First-principles data

In experiments on LiCl (Fm-3m), a = 5.13 Å (cF8) and the density is 2.074 g/cm³ (rock salt, 300 K, X-ray density).
Task: estimate the PBE result for B1 LiCl.
Answer: lattice constant a 5.150 Å, density 2.061 g/cm3, mean nearest-neighbour (NN) spacing 2.575 Å and min. NN distance for Li 2.575 Å

Task: estimate the PET-OMAD-S (machine-learned potential) result for TaAlN (P4/nmm).
Answer: frequency of the lowest Γ-point optical mode (negative values denote imaginary frequencies) 76.27 cm^-1

Task: estimate the HSE06@PBE result for a two-dimensional (2D) nanosheet of WAsBr (+0.5% biaxial strain in its plane) (remark: doubtful).
Answer: conduction band minimum below the vacuum level 4.7 eV

Q: What does PBE give for Cr₃CuZn₄ (Im3̄m)?
A: The net spin moment is 0.0 Bohr magnetons per atom.